First-principles data

Calculations on a random alloy of Ru0.5Ti0.5 [P63/mmc, no. 194] with r²SCAN (remark: The cell didn't keep the structure that is given, since the atoms of one kind of site moved 0.44 Å together, its atoms lie 0.43 Å (rms) from their sites and it was strained by 11%, so its values are those of a distorted form) yield a formation energy of -0.36 eV per atom. Calculations on a random alloy of AgGaTeS [I-42d, no. 122] with r2SCAN+rVV10 yield a formation energy of -0.43 eV per atom.